Compound & Space group & System & Theory & Remark & Result \\
\hline
bare (0001) β-Si3N4 & - & C atom (in C9H24HfN3; bonded to 3 H, N and Hf) of the adsorbed product of the step Hf(NEtMe)4 → Hf(NEtMe)3* + NEtMe*, surface concentration Γ = 0.67 nm⁻² & HSE06 ΔSCF on r2SCAN+rVV10 geometries & its lab check passed, but had no case like this; the surface is metastable, as it has a lower form; the product may have lower forms & BE(C 1s) relative to E_vac of the surface prior to adsorption (single-line experimental calibration) 292.76 eV \\
amorphous oxide with a metal composition of In:Ga:Zn = 4:2:3 & - & O atom (of a hydroxyl; neighbours Zn at 2.00 Å (which has 4 O), In at 2.13 Å (6 O), In at 2.22 Å (6 O); H at 1.026 Å; 1.03 Å from the defect) at interstitial H (charge +1; as a hydroxyl; nearest metals Zn at 2.2 Å, Zn at 2.6 Å, In at 2.6 Å, In at 2.7 Å and In at 2.8 Å) & r2SCAN ΔSCF & a learned potential made the glass; without the cell's charged background, about 0.2 eV higher per unit of positive charge & O 1s XPS binding energy shift vs. the mean over O atoms in the defect-free film 1.29 eV \\
amorphous SiO2 with 4.1×10¹⁴ OH/cm² & - & reaction O-H* + O-Zr(NMe2)3* → (O)2Zr(NMe2)2* + HNMe2 (later ligand exchange; following O-H* + Zr(NMe2)4 → O-Zr(NMe2)3* + HNMe2; the grafted Zr is bonded to one O of the surface), 1.45 nm² supercell & HSE06-D3(BJ)//r2SCAN+rVV10 & r2SCAN+rVV10 missed its lab check on barriers; may be largely strain; one patch of a glass that a learned potential made; other bonds change too & activation energy of the reverse reaction starting from the adsorbed products 1.82 eV; overall activation energy, largest rise from any state to a later one, with desorption included 0.78 eV \\
bare CoSi2(111) slab whose topmost trilayer is Si–Co–Si & - & surface Si atom (bonded to 3 Co and 3 Si, and to Cl and Ta of the adsorbate; level with the adsorbate-free surface's top heavy atom; one of 2 alike) beside intact adsorbed TaCl5, surface concentration Γ = 0.91 nm⁻² & PBEsol ΔSCF on r2SCAN+rVV10 geometries & its lab check passed, but had no case like this; at best metastable, as a reacted form is lower & Si 2p3/2 core-level binding energy relative to EF (calibrated against one experimental peak) 99.77 eV; Si 2p3/2 binding energy shift relative to the substrate peak 0.19 eV \\
CH3CNCH3* on Al/Rh-terminated RhAl(110) & - & - & rev-vdW-DF2 & this method missed its lab check & E_form (ref. CH4(g), NH3(g), H2(g)) 2.33 eV \\
Al3Sc(221) surface & - & L12 structure, unreconstructed, vicinal to (111), lowest-energy edge termination in PBEsol at midway chemical potentials, whose least coordinated atom is Sc with 7 neighbours, with 0.33 more Sc atoms per period than the crystal and its terraces would have & PBEsol & not checked against measurements & specific surface energy (chemical potentials midway between the pure elements' limits) 1.57 J m⁻² \\
chlorine adatom on the (110) surface of tungsten & - & - & rev-vdW-DF2 & this method missed its lab check & adsorption energy E_ads (negative = bound) -4.26 eV; formation energy relative to HCl(g) and H2(g) -1.99 eV \\
bixbyite In2O3 & Ia-3 & V on In's site, C2-symmetric In site, charge +2, no free-carrier scattering, 1e20 defects/cm³ & r2SCAN + T-matrix and Boltzmann transport & this method missed its lab check on dopants that give free carriers; the defect's scattering is probably a little low & phonon heat conductivity at a temperature of 200 K 17.8 W m⁻¹ K⁻¹; phonon heat conductivity at a temperature of 400 K 8.50 W m⁻¹ K⁻¹; phonon heat conductivity at a temperature of 600 K 5.84 W m⁻¹ K⁻¹ \\
CH loss from cyclo[C(CCH)CCHCHCHCH]* on Ru(10-15) to give cyclo[C(C)CCHCHCHCH]* and CH* & - & - & RPBE//rev-vdW-DF2 & not checked against measurements & reaction energy at infinite separation of the adsorbed species -0.30 eV \\
clean Co(0001) & - & tricarbonyl(trimethylenemethane)ruthenium adsorbed on a full inhibitor layer of 3-hexyne (bound by hexyne → C6H9* + ½ H2; 3.4 per nm²), surface cell area 1.47 nm² & transition-state theory on optB88-vdW//r2SCAN+rVV10 & not checked against measurements; with estimated vibrations & log10 k_des (k_des in s⁻¹) for desorption of the intact molecule at 150 °C 11.5; log10 k_des (k_des in s⁻¹) for desorption of the intact molecule at 250 °C 12.6 \\
third transition state in the aqueous cleavage of the Si-O bond of Si(OH)3-OTi(OH)3 (a cluster model of a silicate of Ti) by HF with H3O⁺ & - & 3 further explicit waters, etchant at 1 mol/L, its parts already together, associative path; at this point: H transfer & B3LYP-D4/C-PCM & - & internuclear distance of the scissile Si–O bond to the leaving group 1.809 angstrom; imaginary frequency magnitude 717 cm⁻¹ \\
amorphous InGaZnO4 of low density (4.75 g/cm³) & - & Ga atom (bonded to 4 O; 3.54 Å from the defect) at an O vacancy (charge +2; the missing O was bonded to 1 In, 1 Ga and 1 Zn; nearest metals Zn at 1.7 Å, In at 2.3 Å, Ga at 2.3 Å, Ga at 3.3 Å and Zn at 3.5 Å) & HSE06 on r2SCAN geometries & such values missed their lab check; a learned potential made the glass & ⁷¹Ga QCC (C_Q) -12.9 MHz \\
gaseous AlH3 & - & name: aluminium trihydride & binary-encounter-Bethe (BEB) theory on Hartree-Fock orbitals with an ωB97M-V threshold & not checked against measurements & maximum total ionisation cross section by electron impact 4.81 Å²; position of the maximum in the electron ionisation cross-section 54 eV \\
sapphire (Al2O3) & - & Os-on-Al substitution (Os_Al), spin magnetic moments of 3 and 2 μB in charge states +2 and +1, respectively & HISS & such values missed their lab check & vertical PL energy, conduction band electron captured by the defect at q = +2 5.64 eV; vertical photoionization energy for electron emission from charge state +1 7.88 eV; Eem for hole capture at q = +1 (vertical, if radiative) 1.57 eV; E_abs for hole photoemission to the valence band from q = +2 (vertical) 3.81 eV \\
HF adsorbed on Si(111), with one Cl on each top Si atom & - & coverage 0.87 per nm², intact & r2SCAN+rVV10 & - & adsorption-induced deformation energy of the surface 0.00 eV; adsorbate strain energy (distortion/interaction analysis) 0.01 eV; interaction energy between the deformed adsorbate and the deformed surface -0.18 eV; adsorption energy contribution from nonlocal vdW correlation -0.05 eV; change in vibrational zero-point energy (ZPE) due to adsorption 0.03 eV; highest harmonic vibrational frequency of the adsorbate 3995 cm⁻¹ \\
4H-SiC & - & Al-on-C substitution (Al_C), 4H phase, 1×10²⁰ defects/cm³ on C h sites, +1 charge state, spin moment 2 μB each, excluding scattering by free carriers & r2SCAN + T-matrix and Boltzmann transport & this method missed its lab check on dopants that give free carriers; leaves out scattering by the defect's spin or reorientation & ⟨τph-def⁻¹⟩ at 2 THz (mass difference only) 0.021 ns⁻¹; ⟨τph-def⁻¹⟩ at 3 THz (mass difference only) 0.11 ns⁻¹; ⟨τph-def⁻¹⟩ at 4 THz (mass difference only) 0.38 ns⁻¹; ⟨τph-def⁻¹⟩ at 6 THz (mass difference only) 2.5 ns⁻¹; ⟨τph-def⁻¹⟩ at 8 THz (mass difference only) 15 ns⁻¹; ⟨τph-def⁻¹⟩ at 12 THz (mass difference only) 11 ns⁻¹ \\
amorphous oxide with a metal composition of In:Ga:Zn = 10:1:1 & - & O atom (bonded to 3 In and 1 Ga at 1.89 to 2.33 Å), defect-free, melt-quenched sample 3 & r2SCAN & such values missed their lab check; a learned potential made the glass & ¹⁷O C_Q 3.86 MHz; η (EFG) 0.27 \\
amorphous HfO2 with 6.7 OH per nm² & - & reaction [I]* + HfCl4 → Cl* + [I]HfCl3* at a full inhibitor layer of iodoethane (bound by EtI → C2H5* + I*; 1.7 per nm²), less one molecule per cell,, 1.19 nm² cell & r2SCAN+rVV10 & one patch of a glass that a learned potential made & Bader charge of the reacting I atom at the transition state -0.59 e; Bader charge of the reacting Cl atom at the transition state -0.71 e \\
single Ru adatom on a free-standing pristine 1H-MoS2 monolayer & - & - & HSE06+rVV10 on r2SCAN+rVV10 geometries & not checked against measurements; assumes that the spin changes freely & through-sheet diffusion barrier from where the atom lands 2.98 eV \\
hydroxylated wurtzite ZnO(0001), with 5.6 bridging OH per nm² & - & surface O atom (bonded to H and 2 Zn; accepting an H bond from O, donating an H bond to O; 0.3 Å above the adsorbate-free surface's top heavy atom) beside reacted acetic acid (split into C2H3O2 (on Zn) and H (on O)), coverage 0.92 per nm² & HSE06 ΔSCF on r2SCAN+rVV10 geometries & the slab has an unscreened polarization field; the slab's own field lowers the top's lines by roughly 0.2 eV against the substrate's; other products may be lower & BE(O 1s) relative to E_vac of the surface prior to adsorption (single-line experimental calibration) 534.17 eV; O 1s binding energy shift relative to the substrate peak 1.05 eV \\
perovskite CaTiO3 with 1 Al and 1 Nb both substituting for Ti per 8 formula units & - & lowest arrangement found, stress-free, space group P-1, pseudocubic axes a ≤ b ≤ c, single domain at 0 K and fixed strain & LDA & the same calculation in r2SCAN+rVV10 missed its lab check; functionals disagree over twofold along one direction; r2SCAN+rVV10 overestimates undoped CaTiO3's permittivity & lowest principal static k-value 94.6; intermediate principal static dielectric constant 119; static dielectric constant κ along the highest-permittivity principal axis 144 \\
MgO & Fm-3m, cubic & Li diffusing interstitially, path: the lowest for long-range travel, charge +1 & HSE06 & not checked against measurements & diffusion barrier 1.43 eV; activation volume for migration (positive when the barrier increases with pressure) 3.7 Å3; dE_m/dε for in-plane biaxial strain, (001) plane (ε > 0 in tension, min. over orientations) -230 meV/%; rate of change of the diffusion barrier with equibiaxial tensile strain in the (001) plane, highest value over orientations 36 meV/%; smallest signed change in migration barrier per unit tensile strain over all orientations, uniaxial stress along [110] -137 meV/%; highest change in migration barrier per unit tensile strain over all orientations, uniaxial stress along [110] 17 meV/% \\
Br-atom loss on electron ionization of gaseous GeBr4 (products: GeBr3⁺ + Br + 2 e⁻) & - & - & CCSD(T)//ωB97X-D3(BJ) & not checked against measurements & thermodynamic energy threshold E_thr at 0 K 11.15 eV \\
180° (010) wall between ferroelectric domains of Pca21 orthorhombic ZrO2 & - & wall preserving the tetragonal pattern and polar-layer alignment, Δa/a = -3% and Δb/b = 0% at right angles to the polar axis & PBEsol & not checked against measurements; the wall didn't survive in r2SCAN+rVV10; the cell's two walls differ; the step's two ends differ & barrier for rigid one-step wall motion, O staying in its cation tetrahedron 29.4 mJ/m² \\